DFT results

formula	symmetry	case	method	remark	result
tetragonal Mg2La3In	#123	-	MACE-MPA-0 (machine-learned potential)	-	volume per atom 31.0 A^3/atom
monoclinic ordered Hg0.5Zn0.5S0.75Te0.25	#6	Sb-for-Te substitution (SbTe) (next to 3 Hg and 1 Zn), 1/4 substitution	HSE06	-	calculated HOMO-LUMO energy gap ΔE_HL 0.000 eV
orthorhombic ordered Si0.5Ge0.5	#59	neutral Si antisite on the Ge site (SiGe), 32-atom cell, Ge-rich growth conditions	vdW-DF-C09	doubtful: it includes the strain energy of another functional's geometry	energy of formation -0.10 eV
monoclinic HgZn2Se3	#9	-	HSE03	-	calculated VBM–CBM gap 1.20 eV
Ta3Al	Cmcm	(001) surface, 4.7 Å film	r2SCAN	-	electron work function 4.78 eV
rhombohedral Nb2Co3Zn2	#166	(0001) slab, 12.6-Å-thick slab	PBEsol	-	electron work function 4.56 eV
monoclinic AlNbO4	#13	(001) slab, 4.9-Å-thick slab	PBEsol	-	E_vac − E_CBM 4.33 eV
Zr4SeS7	R3m	-	PBEsol	-	transverse elastic wave velocity in the polycrystal 2.630 km s⁻¹; Debye temperature (elastic) 305.2 K
monoclinic HfTa2MoC4	#12	(010) slab, 6.3-Å-thick slab	r2SCAN+SOC	doubtful: it includes the strain energy of another functional's geometry	surface formation energy 3.24 J/m2
orthorhombic ordered W0.75Mo0.25S0.5Te1.5	#25	neutral S antisite on the W site (SW) (site 2 of 3), 48-atom cell, chemical potentials of the pure elements	HSE06	doubtful: it includes the strain energy of another functional's geometry	energy of formation 4.33 eV
TiIr	Cmcm	-	PBEsol	-	Debye temperature (elastic) 345.6 K
Sr2CuGaO3S	P4/nmm	(100) surface, 9.6 Å film	r2SCAN	-	E_vac − E_CBM 2.73 eV